{"compound": "(0001) AlCrO3 surface", "space_group": "P6_3/mmc, hexagonal", "method": "DFT (r2SCAN)", "E_surf [J m-2]": 1.6}
{"compound": "KLi2AgP2O7", "space_group": "C2/c", "system": "(001) surface", "method": "r2SCAN+rVV10", "semilocal electron affinity χ = E_vac − EC [eV]": 1.81, "ionization energy (IE) calculated with a semilocal XC functional [eV]": 5.56}